Calculated properties

compound & space group & case & theory & result \\
\hline
Ge2 Si3 Sn1 & Pmm2 & - & optB88-vdW & calculated width of the largest electronic gap close to E_F 0.209 eV; calculated energy separation between the highest filled and lowest empty states 0.209 eV \\
Ba1 Ga2 Pd3 & P6/mmm & Al-on-Ga substitution, 1/12 substitution & r²SCAN+SOC & DOS within ~0.4 eV of E_F 0.309 states/eV per atom \\